DFT results

iridium monosilicide (Pm-3m), on the lattice of CoSi
functional: GGA-PBEsol
mean distance to the nearest neighbour: 2.384 Å
mean distance from the Ir site to its 8 nearest neighbours: 2.384 Å

TiY3O6 (P-62m), +2% biaxial strain in the (0001) plane, other dimensions held
functional: r²SCAN
mean distance to the nearest neighbour: 2.081 Å
shortest distance from Ti to its first shell of neighbours: 1.905 Å
longest distance from Ti to its first shell of neighbours: 2.118 Å

InAgSeS (I212121), +2% biaxial strain in the (010) plane, other dimensions held
functional: GGA-PBE
mean distance to the nearest neighbour: 2.593 Å
shortest distance from S to its first shell of neighbours: 2.555 Å
longest distance from S to its first shell of neighbours: 2.606 Å

Nb7ZrN8 (C2/m), +2% biaxial strain in the (010) plane, other dimensions held
functional: GGA-PBE
mean distance to the nearest neighbour: 2.222 Å
shortest distance from N to its first shell of neighbours: 2.204 Å
longest distance from N to its first shell of neighbours: 2.423 Å

niobium(IV) telluride, nanosheet
functional: GGA-PBE
mean distance to the nearest neighbour: 2.809 Å
height between the outermost atoms: 3.712 Å
lattice constant a: 3.651 Å
mean distance from the Nb site to its 6 nearest neighbours: 2.809 Å

CuSrOSe (Cmcm), on the lattice of SrCuOS
functional: GGA-PBEsol
mean distance to the nearest neighbour: 2.135 Å
mean distance from the Se site to its first shell of neighbours: 2.277 Å

Ni5CoFe6 (P4/mmm), +3% biaxial strain in the (001) plane, other dimensions held
functional: GGA-PBEsol
mean distance to the nearest neighbour: 2.512 Å
shortest distance from Fe to its first shell of neighbours: 2.502 Å
longest distance from Fe to its first shell of neighbours: 2.552 Å

Co6NbTi (P-6m2), +1.5% shear strain between [0001] and [1-100]
functional: GGA-PBEsol
mean distance to the nearest neighbour: 2.436 Å
shortest distance from Ti to its first shell of neighbours: 2.519 Å
longest distance from Ti to its first shell of neighbours: 2.559 Å

Pt3NiGeSi3 (Pm), +2.25% shear strain between [001] and [010]
functional: GGA-PBEsol
mean distance to the nearest neighbour: 2.376 Å
shortest distance from Pt to its first shell of neighbours: 2.345 Å
longest distance from Pt to its first shell of neighbours: 2.973 Å

zirconium(IV) sulfide, nanosheet, on the lattice of SnS2
functional: GGA-PBE
mean distance to the nearest neighbour: 2.577 Å
height between the outermost atoms: 2.885 Å
mean distance from the Zr site to its 6 nearest neighbours: 2.577 Å

strontium gallium tantalate (Fm-3m), +3% biaxial strain in the (110) plane, other dimensions held
functional: GGA-PBEsol
mean distance to the nearest neighbour: 2.159 Å
shortest distance from Ta to its first shell of neighbours: 1.998 Å
longest distance from Ta to its first shell of neighbours: 2.008 Å

aluminium antimonide (F-43m), on the lattice of GaSb
functional: r²SCAN
mean distance to the nearest neighbour: 2.656 Å
mean distance from the Al site to its 4 nearest neighbours: 2.656 Å

SnWS4 (P3m1), on the lattice of WSnSe4
functional: rev-vdW-DF2
mean distance to the nearest neighbour: 2.541 Å
mean distance from the S site to its 3 nearest neighbours: 2.541 Å

Cu6SeS5 (P3m1), +1.5% shear strain between [0001] and [1-100]
functional: GGA-PBEsol
mean distance to the nearest neighbour: 2.211 Å
shortest distance from S to its first shell of neighbours: 2.101 Å
longest distance from S to its first shell of neighbours: 2.319 Å

MoW2TaN4 (P-3m1), -2.4% biaxial strain in the (0001) plane, other dimensions held
functional: r²SCAN
mean distance to the nearest neighbour: 2.160 Å
shortest distance from N to its first shell of neighbours: 2.148 Å
longest distance from N to its first shell of neighbours: 2.185 Å

Ni2CoRu (F-43m), on the lattice of MnCoNi2
functional: GGA-PBEsol
mean distance to the nearest neighbour: 2.422 Å
mean distance from the Ru site to its 8 nearest neighbours: 2.422 Å

MoCo3 (Pm-3m), on the lattice of TaCo3
functional: GGA-PBEsol
mean distance to the nearest neighbour: 2.537 Å
mean distance from the Mo site to its 12 nearest neighbours: 2.537 Å

potassium iron trifluoride (P4/mmm), +1.5% shear strain between [001] and [110]
functional: GGA-PBEsol
mean distance to the nearest neighbour: 2.211 Å
shortest distance from K to its first shell of neighbours: 2.879 Å
longest distance from K to its first shell of neighbours: 2.918 Å

Ga3As2Sb (Cm), +1.6% uniaxial strain along [001], other dimensions held
functional: GGA-PBE
mean distance to the nearest neighbour: 2.539 Å
shortest distance from Ga to its first shell of neighbours: 2.484 Å
longest distance from Ga to its first shell of neighbours: 2.689 Å

PdCoFeMn (Amm2), +3% biaxial strain in the (001) plane, other dimensions held
functional: GGA-PBE
mean distance to the nearest neighbour: 2.559 Å
shortest distance from Mn to its first shell of neighbours: 2.581 Å
longest distance from Mn to its first shell of neighbours: 3.238 Å

zincblende zinc telluride, +3% biaxial strain in the (001) plane, other dimensions held
functional: GGA-PBEsol
mean distance to the nearest neighbour: 2.679 Å
shortest distance from Te to its first shell of neighbours: 2.679 Å
longest distance from Te to its first shell of neighbours: 2.679 Å

TaTiSi2 (Cmmm), -3% biaxial strain in the (001) plane, other dimensions held
functional: GGA-PBEsol
mean distance to the nearest neighbour: 2.521 Å
shortest distance from Ti to its first shell of neighbours: 2.500 Å
longest distance from Ti to its first shell of neighbours: 2.837 Å

BiFeRu2 (Fm-3m), on the lattice of Ru2FeSn
functional: GGA-PBE
remark: doubtful
mean distance to the nearest neighbour: 2.696 Å
mean distance from the Bi site to its 8 nearest neighbours: 2.696 Å

HfPt3Si4 (Pm), +2.4% uniaxial strain along [100], other dimensions held
functional: r²SCAN
mean distance to the nearest neighbour: 2.479 Å
shortest distance from Si to its first shell of neighbours: 2.423 Å
longest distance from Si to its first shell of neighbours: 2.902 Å

Pb6SeS5 (C2/m), +1.5% biaxial strain in the (010) plane, other dimensions held
functional: GGA-PBE
mean distance to the nearest neighbour: 3.023 Å
shortest distance from S to its first shell of neighbours: 3.010 Å
longest distance from S to its first shell of neighbours: 3.083 Å

BaPbSn2O6 (Amm2), on the lattice of SrPbSn2O6
functional: GGA-PBE
mean distance to the nearest neighbour: 2.171 Å
mean distance from the Ba site to its 12 nearest neighbours: 2.921 Å

TiAl (Pm-3m), on the lattice of ScAl
functional: GGA-PBEsol
mean distance to the nearest neighbour: 2.896 Å
mean distance from the Ti site to its 8 nearest neighbours: 2.896 Å

SnGeSi6 (Pm), +1.5% uniaxial strain along [010], other dimensions held
functional: GGA-PBEsol
mean distance to the nearest neighbour: 2.389 Å
shortest distance from Ge to its first shell of neighbours: 2.414 Å
longest distance from Ge to its first shell of neighbours: 2.574 Å

Zn3Mg2O5 (R3m), -2.25% biaxial strain in the (11-20) plane, other dimensions held
functional: GGA-PBEsol
mean distance to the nearest neighbour: 1.943 Å
shortest distance from Zn to its first shell of neighbours: 1.945 Å
longest distance from Zn to its first shell of neighbours: 1.953 Å

Zr2N2ClBr (Pmm2), on the lattice of Ti2N2ClBr
functional: PBE+D3(BJ)
mean distance to the nearest neighbour: 2.240 Å
mean distance from the Zr site to its 4 nearest neighbours: 2.082 Å

BiAlScLaO6 (Pm), on the lattice of LaScTiBiO6
functional: GGA-PBEsol
mean distance to the nearest neighbour: 2.029 Å
mean distance from the Al site to its 5 nearest neighbours: 1.919 Å

WMoS4 (P-6m2), +3.6% uniaxial strain along [0001], other dimensions held
functional: PBE+D3(BJ)
mean distance to the nearest neighbour: 2.406 Å
shortest distance from W to its first shell of neighbours: 2.410 Å
longest distance from W to its first shell of neighbours: 2.410 Å